Computed values

* Sc2HfRu3 intermetallic (space group P4/mmm), (101) facet, film thickness 12.1 Å: rev-vdW-DF2 (remark: doubtful: it includes the strain energy of another functional's geometry) γ_surf 2.57 J/m²
* FeCo2Pt5Ni2 (space group P4/mmm), (110) surface, 7.6 Å film: r²SCAN γ_surf 2.23 J/m²
* Mg6In2N (magnesium indium nitride) (space group Fm-3m), (111) facet, film thickness 5.1 Å: PBEsol γ_surf 0.65 J/m²
* δ-TiH2 (space group Fm-3m), (111) surface, 7.6 Å film: r²SCAN γ_surf 1.34 J/m²
* Zr2GaN (zirconium gallium nitride) (space group R3m), (11-20) facet, film thickness 6.4 Å: SevenNet-l3i5 (machine-learned potential) (remark: doubtful) γ_surf 1.17 J/m²
* Ga2AlAs3 (gallium aluminum arsenide) (space group Cc), (010) facet, film thickness 10.4 Å: HSE06 γ_surf 0.62 J/m²
* S1 Se2 Te2 Zn5(010) slab (space group Cm), film thickness 4.1 Å: PET-OMat-S (machine-learned potential) γ_surf 0.19 J/m²
* TiIrAu (space group C2/m), (100) surface, 13.1 Å film: HSE06 (remark: doubtful: it includes the strain energy of another functional's geometry) γ_surf 2.01 J/m²
* Sr2MgBi2 intermetallic (space group Cmc21), (110) facet, film thickness 14.1 Å: r²SCAN γ_surf 0.76 J/m²
* Zr8Au (space group I4/mmm), (100) surface, 9.6 Å film: LDA (remark: doubtful: it includes the strain energy of another functional's geometry) γ_surf 2.13 J/m²
* LaPtPdIn (space group P63mc), (10-10) surface, 4.0 Å film: optB86b-vdW (remark: doubtful: it includes the strain energy of another functional's geometry) γ_surf 1.51 J/m²
* Pb4Se3Te (space group Imm2), (100) surface, 15.5 Å film: HSE06 (remark: doubtful: it includes the strain energy of another functional's geometry) γ_surf 0.16 J/m²
* Ga2 In3 P1 Sb4(11-20) slab (space group R3m), film thickness 6.6 Å: PBEsol γ_surf 0.43 J/m²
* BaCuBi intermetallic (space group P-6m2), (11-20) facet, film thickness 9.3 Å: PET-MAD-S 1.6 (machine-learned potential) γ_surf 0.71 J/m²
* Mo2CoNi2Si4 (molybdenum cobalt nickel silicide) (space group P-3m1), (11-20) facet, film thickness 7.5 Å: optPBE-vdW (remark: doubtful: it includes the strain energy of another functional's geometry) γ_surf 1.83 J/m²
* Cd1 Cu2 Ge1 S1 Se3(010) slab (space group Cm), film thickness 12.0 Å: BEEF-vdW (remark: doubtful: it includes the strain energy of another functional's geometry) γ_surf 0.46 J/m²